Computed values

Crystal  System  Method  Remark  Binding energy per atom relative to isolated adatoms (positive = bound) [eV]  Adatom detachment energy (one atom, final state an isolated adatom) [eV]  Energy per atom relative to the bulk metal [eV]  Average binding energy per atom of the supported cluster, free-atom reference (positive = bound) [eV]  Energy to split into supported clusters of 3 and 3 atoms [eV]
a 6-atom Ta cluster on TiN(111), with a full layer of O in the places of the next N  lowest form found, unreacted with the surface  r2SCAN+rVV10  this method missed its lab check; a larger cell may hold a lower, longer shape; rests on an intact structure that is metastable against reacting with the surface; an idealized termination  0.29  1.15  2.18  6.12  3.49